Calculated properties

| Compound | Space group | Method | Mean atomic volume [Å³ per atom] |
|---|---|---|---|
| AlNbS2I5 | C2/m | rev-vdW-DF2 | 33.7 |
| Li2OsSi | I4/mmm | r²SCAN | 15.8 |
| Sr4Al2Sb2Te3 | P6_3/mmc | r²SCAN+rVV10 | 33.6 |
| Mn3Ir7Si6 | R-3m | r²SCAN | 15.0 |